DFT results

With r2SCAN ΔSCF on r2SCAN+rVV10 geometries, we obtain for a surface Ru atom (bonded to 4 H and 9 Ru, and to Si of the adsorbate; 0.3 Å above the adsorbate-free surface's top heavy atom; one of 2 alike) beside intact adsorbed SiH3(NMe2) on Ru(0001), with a full layer of H in fcc hollows (coverage 0.99 per nm²) (remark: its lab check passed, but had no case like this) a Ru 3d5/2 binding energy (referenced to the Fermi level, calibrated to one measured line) of 279.98 eV, a Ru 3d5/2 core-level shift with respect to the substrate line of -0.01 eV, an initial-state component of the Ru 3d5/2 binding energy shift with respect to the substrate line of -0.15 eV and a Ru 3d5/2 core-level shift from the substrate line (final-state part only) of 0.14 eV.